Computed values

L1_2 Cu₃Pt at Pt richness 0.9 by PBE => mean surface energy ⟨γ⟩ 1.48 J/m^2, mean value of the surface stress 1.62 N/m
L1_2 Ir₃Hf at Hf richness 0.15 by our DFT code (PBE, five facets) => mean surface energy ⟨γ⟩ 2.59 J/m^2, facet-to-facet variation in work function 409 meV, mean value of the surface stress 2.25 N/m
ZrN (B₁) with the N-richness parameter set to 0.5 by our DFT code (PBE, five facets) => mean surface energy ⟨γ⟩ 1.37 J/m^2, mean value of the surface stress 3.48 N/m
ZrC (B₁) with the C-richness parameter set to 0.26 by PBE => mean surface energy ⟨γ⟩ 1.71 J/m^2, mean value of the surface stress 2.06 N/m
RuGa (B2) at Ga richness 0.8 by VASP (PBEsol) => mean surface energy ⟨γ⟩ 1.41 J/m^2, relative surface area of {100} faces 89.1 %, facet-to-facet variation in work function 97 meV, mean value of the surface stress -1.52 N/m
NbRe (B2) at Re richness 0 by VASP (PBEsol) => mean surface energy ⟨γ⟩ 2.39 J/m^2, facet-to-facet variation in work function 265 meV, mean value of the surface stress 0.970 N/m
L1_2 Rh₃V at V richness 0.8 by VASP (PBEsol) => mean surface energy ⟨γ⟩ 2.73 J/m^2, facet-to-facet variation in work function 353 meV, mean value of the surface stress 0.180 N/m
L1_2 Ir₃Ta at Ta richness 0.35 by our DFT code (PBE, five facets) => mean surface energy ⟨γ⟩ 2.85 J/m^2, proportion of the predominant facets 55.2 %, facet-to-facet variation in work function 213 meV
NbRu (B₂) with the Ru-richness parameter set to 0 by VASP (PBEsol) => mean surface energy ⟨γ⟩ 2.10 J/m^2, facet-to-facet variation in work function 393 meV, mean value of the surface stress 3.52 N/m
RuAl (B₂) with the Al-richness parameter set to 1 by our DFT code (PBE, five facets) => mean surface energy ⟨γ⟩ 1.37 J/m^2, relative surface area of {100} faces 89.6 %, facet-to-facet variation in work function 171 meV, mean value of the surface stress -1.73 N/m
NbMo (B2) at Mo richness 0.49 by our DFT code (PBE, five facets) => mean surface energy ⟨γ⟩ 2.45 J/m^2, facet-to-facet variation in work function 385 meV, mean value of the surface stress 1.68 N/m
ZrRu (B₂) with the Ru-richness parameter set to 0.5 by Quantum ESPRESSO (PBE, unrelaxed) => mean surface energy ⟨γ⟩ 2.08 J/m^2, relative surface area of {100} faces 21.7 %, avg. workfunction 3.36 eV
AuZn (B₂) with the Zn-richness parameter set to 0.8 by PBE => mean surface energy ⟨γ⟩ 0.748 J/m^2, avg. workfunction 4.60 eV
TiRe (B₂) with the Re-richness parameter set to 1 by our DFT code (PBE, five facets) => mean surface energy ⟨γ⟩ 2.05 J/m^2, proportion of the predominant facets 76.9 %, mean value of the surface stress 0.598 N/m
IrAl (B₂) with the Al-richness parameter set to 0.32 by VASP (PBEsol) => mean surface energy ⟨γ⟩ 2.17 J/m^2, proportion of the predominant facets 87.2 %, facet-to-facet variation in work function 131 meV